First-principles data

- zinc-blende GeSi (F-43m), Rh on Si's site, ordered model, neutral, 1 unpaired electron: HSE (remark: rough, as its electronic state depends on the k-points) minimum principal value of the onsite force-constant tensor Φ$_{ii}$ of the rhodium atom 12.9 eV/Å², intermediate principal value of the onsite force-constant tensor Φ$_{ii}$ of the rhodium atom 12.9 eV/Å², maximum principal value of the onsite force-constant tensor Φ$_{ii}$ of the rhodium atom 15.3 eV/Å²